r²SCAN+rVV10 on rescaled PBEsol geometries gives adsorbed atomic P on the (111) surface of Cu (space group Fm-3m) (unreconstructed, with the B step (close-packed, with a triangular microfacet), on the vicinal (332) surface with terraces 11.7 Å wide, one P per 7.6 Å of step, with P in the terrace's middle, in an hcp hollow, bonded to 3 Cu of the terrace) (remark: not checked against measurements) a ΔE vs. lowest-energy terrace site of 0.03 eV.